Simulation summary

Formula, System, Theory, Remark, In 1s XPS binding energy shift (initial-state approximation) referenced to the mean of all In sites in the defect-free film [eV], "In 1s binding energy shift in the initial-state approximation, relative to the same atom without the defect [eV]"
amorphous In-Ga-O with In:Ga = 2:1, "In atom (bonded to 5 O; 3.95 Å from the defect) at interstitial H (charge -1; as a hydroxyl; nearest metals Ga at 2.3 Å, Ga at 2.4 Å, In at 2.6 Å, In at 2.8 Å and Ga at 3.0 Å)", r²SCAN, "not checked against measurements; a learned potential made the glass; it may ionize in a larger cell; metals trap two of the electrons, and in HSE06 such forms are almost never as stable as charge +1; includes a lasting rearrangement of the glass; without the cell's charged background, about 0.2 eV higher per unit of positive charge; with the core hole its sign may differ", 0.03, 0.01
amorphous In-Zn-O with In:Zn = 2:1, "In atom (bonded to 5 O; to 6 O without the defect; 2.41 Å from the defect) at an O vacancy (charge +2; the missing O was bonded to 4 In; nearest metals In at 2.3 Å, In at 2.4 Å, In at 2.5 Å, In at 2.8 Å and Zn at 3.4 Å)", r²SCAN, "not checked against measurements; a learned potential made the glass; without the cell's charged background, about 0.2 eV higher per unit of positive charge; with the core hole its sign may differ", 0.46, 0.62